amorphous In-Ga-Zn oxide (In:Ga:Zn = 2:1:3), random atom, defect-free / LAK ΔSCF on r2SCAN geometries (remark: not checked against measurements; a learned potential made the glass) / Zn 2p ⟨ΔEb⟩ over 14 sites (zero at the mean Zn binding energy of the film without defects): 0.11 eV / Zn 2p BE shift vs. the defect-free film's Zn mean (lowest of 14 sites): -0.29 eV / XPS binding-energy shift of Zn 2p from the zinc average in the defect-free film (highest value among 14 sites): 0.90 eV / 1-sigma scatter of the zinc 2p core-electron binding energy shift (ΔCEBE) across 14 sites: 0.30 eV / mean Zn 2p core-level binding-energy shift over the 11 sites bonded to 4 O (relative to the Zn mean in the defect-free film): 0.16 eV / mean Zn 2p core-level binding-energy shift over the 3 sites bonded to 5 O (relative to the Zn mean in the defect-free film): -0.10 eV
amorphous InZnO_x (In/Zn = 1/3), Zn atom (neighbours O at 1.95, 1.99, 2.04 and 2.07 Å; nearest metal Zn at 2.81 Å; 2.44 Å from the defect) at interstitial H (charge +1; as a hydroxyl; nearest metals Zn at 2.4 Å, Zn at 2.4 Å, Zn at 2.5 Å, Zn at 2.5 Å and In at 3.0 Å) / HSE06 ΔSCF on r2SCAN geometries (remark: not checked against measurements; a learned potential made the glass; includes a lasting rearrangement of the glass; without the cell's charged background, about 0.2 eV higher per unit of positive charge) / Zn 2p BE shift vs. mean Zn BE of the defect-free film: 0.11 eV